First-principles data

Crystal & Theory & Remark & Result \\
\hline
InAs0.5625P0.4375/In0.9375Ga0.0625As0.4375P0.5625 on InP(001) & HSE06 + SOC & - & conduction band lineup (In₀.₉₃₇₅Ga₀.₀₆₂₅As₀.₄₃₇₅P₀.₅₆₂₅ measured from InAs₀.₅₆₂₅P₀.₄₃₇₅) 0.0653 eV; valence band lineup (InAs₀.₅₆₂₅P₀.₄₃₇₅ measured from In₀.₉₃₇₅Ga₀.₀₆₂₅As₀.₄₃₇₅P₀.₅₆₂₅) 0.0891 eV; theoretical bandgap of InAs₀.₅₆₂₅P₀.₄₃₇₅ 0.767 eV; theoretical bandgap of In₀.₉₃₇₅Ga₀.₀₆₂₅As₀.₄₃₇₅P₀.₅₆₂₅ 0.921 eV \\
face-centered cubic Au(111)/trigonal CaMg₂Sb₂(0001) interface & r²SCAN+rVV10 with HSE06 band edges & this method failed a lab check: a barrier's change between two metals on one substrate & n-type barrier height 0.845 eV; p-type barrier height 0.329 eV \\